First-principles data

- film of Au(111) [Fm-3m] on AlSb(111)A [F-43m], fit 2: r2SCAN+rVV10 shortest distance across the interface 2.55 Å, interface dipole 1.24 eV
- film of LaNbO4(010) [C2/c] on Cu3NbS4(110) [P-43m]: r2SCAN+rVV10 shortest distance across the interface 1.93 Å
- Fm-3m TiN(100) on R-3m CuCrO2(01-12), fit 2: r2SCAN+rVV10 shortest distance across the interface 2.04 Å, interface dipole -0.576 eV
- film of YP(100) [Fm-3m] on CdTe(100) [F-43m]: r2SCAN+rVV10 shortest distance across the interface 2.55 Å, interface dipole -0.659 eV
- film of ScGe2(010) [Cmcm] on Sr2In2O5(100) [Ima2]: r2SCAN+rVV10 shortest distance across the interface 1.89 Å, interface dipole -0.617 eV
- film of CuAu3(110) [Pm-3m] on Sr3GeO(100) [Pnma]: r2SCAN+rVV10 shortest distance across the interface 2.54 Å, interface dipole 2.92 eV
- film of Ag(110) [Fm-3m] on CaCN2(11-20) [R-3m], fit 3: r2SCAN+rVV10 shortest distance across the interface 2.40 Å, interface dipole 1.27 eV
- film of PdCu3(110) [Pm-3m] on SiC(110) [F-43m]: r2SCAN+rVV10 shortest distance across the interface 2.05 Å, interface dipole -0.756 eV
- film of Co(0001) [P63/mmc] on YOF(0001) [R-3m]: r2SCAN+rVV10 shortest distance across the interface 2.31 Å, interface dipole 1.06 eV
- film of Au(100) [Fm-3m] on BaO(100) [Fm-3m]: r2SCAN+rVV10 shortest distance across the interface 3.05 Å, interface dipole 2.10 eV
- film of TiAl3(101) [I4/mmm] on BaS(100) [Fm-3m]: r2SCAN+rVV10 shortest distance across the interface 2.37 Å, interface dipole 1.91 eV
- I4/mmm HfH2(101) on Pmc21 AlGaN2(100) [wurtzite (11-20)]: r2SCAN+rVV10 shortest distance across the interface 2.13 Å, interface dipole -0.592 eV
- film of ZrB2(0001) [P6/mmm] on Li3P(0001) [P63/mmc]: r2SCAN+rVV10 shortest distance across the interface 2.02 Å, interface dipole 3.17 eV
- film of TaN(100) [Fm-3m] on TlInTe2(211) [I4/mcm]: r2SCAN+rVV10 shortest distance across the interface 2.80 Å, interface dipole -1.00 eV
- film of Au(111) [Fm-3m] on Bi2Se3O10(100) [C2/c], fit 2: r2SCAN+rVV10 shortest distance across the interface 2.64 Å, interface dipole 0.219 eV
- film of Pd(111) [Fm-3m] on La2O2Se(0001) [P-3m1]: r2SCAN+rVV10 shortest distance across the interface 2.12 Å, interface dipole 1.75 eV
- P-4m2 AlGaAs2(100) [zincblende (110)] on Fdd2 Au2O3(110): r2SCAN+rVV10 shortest distance across the interface 1.71 Å
- Im-3m V(111) on P-3m1 SnS2(0001): r2SCAN+rVV10 shortest distance across the interface 2.29 Å, interface dipole -1.63 eV
- film of TiRu(100) [Pm-3m] on BeSiN2(010) [Pna21]: r2SCAN+rVV10 shortest distance across the interface 2.21 Å, interface dipole 0.331 eV
- film of CoSi(100) [P213] on CdZnTe2(001) [P-4m2] [zincblende (100)]: r2SCAN+rVV10 shortest distance across the interface 2.49 Å, interface dipole 0.120 eV
- film of RuO2(100) [P42/mnm] on KNdS2(10-14) [R-3m]: r2SCAN+rVV10 shortest distance across the interface 2.30 Å, interface dipole 1.47 eV
- film of TiN(100) [Fm-3m] on Ba2ZnAs2(010) [Ibam]: r2SCAN+rVV10 shortest distance across the interface 2.98 Å, interface dipole 0.718 eV
- film of Ni3Se2(10-11) [R32] on GaAs(110) [F-43m]: r2SCAN+rVV10 shortest distance across the interface 2.32 Å, interface dipole 0.307 eV
- film of MgAg(100) [Pm-3m] on MgSiN2(100) [Pna21]: r2SCAN+rVV10 shortest distance across the interface 2.08 Å, interface dipole -0.00593 eV
- film of Na(110) [Im-3m] on CaMg2Bi2(0001) [P-3m1]: r2SCAN+rVV10 shortest distance across the interface 3.17 Å, interface dipole 0.00894 eV
- Fm-3m NbN(100) on C2/m Lu2Si2O7(110): r2SCAN+rVV10 shortest distance across the interface 2.15 Å, interface dipole -0.374 eV
- P4/mmm CoPt(100) on F-43m CdTe(110): r2SCAN+rVV10 shortest distance across the interface 2.64 Å, interface dipole 0.369 eV
- film of VH2(111) [Fm-3m] on InF3(0001) [R-3c]: r2SCAN+rVV10 shortest distance across the interface 2.09 Å, interface dipole -0.536 eV
- film of NiSb2(101) [Pnnm] on Ba2ZnN2(001) [I4/mmm]: r2SCAN+rVV10 shortest distance across the interface 3.53 Å, interface dipole 2.92 eV
- Fm-3m Fe3Si(110) on F-43m GaAs(110): r2SCAN+rVV10 shortest distance across the interface 2.37 Å, interface dipole 0.684 eV
- film of Pd(100) [Fm-3m] on YInO3(10-10) [P63cm]: r2SCAN+rVV10 shortest distance across the interface 2.07 Å, interface dipole 1.13 eV
- film of CoSn2(110) [I4/mcm] on LaAlO3(10-11) [R-3c]: r2SCAN+rVV10 shortest distance across the interface 2.10 Å, interface dipole 1.35 eV